Calculated properties

r2SCAN run on Be(OH)2 in P212121 finished: mean Bader basin volume (Be) = 1.4 Å³, mean Bader basin volume (O) = 15.5 Å³, mean Bader basin volume (H) = 2.0 Å³
r2SCAN run on CaLaMg2 in P4/mmm, no. 123 finished: mean Bader basin volume (Ca) = 18.3 Å³, mean Bader basin volume (La) = 33.7 Å³, mean Bader basin volume (Mg) = 37.3 Å³
r2SCAN run on NiRhSn4Sr2 in Amm2, no. 38 finished: mean Bader basin volume (Sr) = 19.9 Å³, mean Bader basin volume (Ni) = 17.7 Å³, mean Bader basin volume (Rh) = 23.2 Å³, mean Bader basin volume (Sn) = 28.2 Å³
r2SCAN run on TiFeRhGa in F-43m finished: mean Bader basin volume (Ti) = 9.1 Å³, mean Bader basin volume (Fe) = 13.1 Å³, mean Bader basin volume (Rh) = 18.0 Å³, mean Bader basin volume (Ga) = 12.3 Å³
r2SCAN run on InNaOSe in Pmc2_1, no. 26 finished: mean Bader basin volume (Na) = 10.0 Å³, mean Bader basin volume (In) = 18.2 Å³, mean Bader basin volume (O) = 20.0 Å³, mean Bader basin volume (Se) = 42.6 Å³
r2SCAN run on HfIrMgPd in F-43m, no. 216 finished: mean Bader basin volume (Mg) = 5.2 Å³, mean Bader basin volume (Hf) = 12.8 Å³, mean Bader basin volume (Ir) = 26.8 Å³, mean Bader basin volume (Pd) = 21.1 Å³
r2SCAN run on C2CdK2O6 in R-3m, no. 166 finished: mean Bader basin volume (K) = 18.0 Å³, mean Bader basin volume (Cd) = 14.3 Å³, mean Bader basin volume (C) = 3.4 Å³, mean Bader basin volume (O) = 14.9 Å³
r2SCAN+rVV10 run on K4Pu3SbTe8 in R-3m, no. 166 finished: mean Bader basin volume (K) = 22.5 Å³, mean Bader basin volume (Pu) = 23.6 Å³, mean Bader basin volume (Sb) = 25.6 Å³, mean Bader basin volume (Te) = 49.2 Å³